crystal; symmetry; system; functional; remark; migration barrier (in all three dimensions) [eV]; top of the highest hop in which the guest moves (above the lowest guest-vacancy pair) [eV]
IrAl; Pm-3m; palladium diffusion by exchange with a vacancy, on Al's site, paired with a vacancy of Al; r²SCAN; "not checked against measurements; the ideal crystal is unstable in this method; activation energies built on it missed their lab check"; 3.30; 3.30